We ran r²SCAN on HSE06 geometries on substitutional Co (Co_C) in C (Fd-3m, cubic) (defect charge 0, electron spin 1/2, point symmetry close to C_2v) and found that its net spin on all the C atoms is 0.49 electrons and its net spin on all the Co atoms is 0.51 electrons.